crystal & symmetry & method & remark & mixing energy relative to GaAlSb$_2$ and GaAlAs$_2$ in the P3m1 structure [meV per atom] \\
\hline
Ga$_2$Al$_2$SbAs$_3$ & P3m1 & PBEsol & doubtful: the cell and its end members may not have kept one structure & 16.18 \\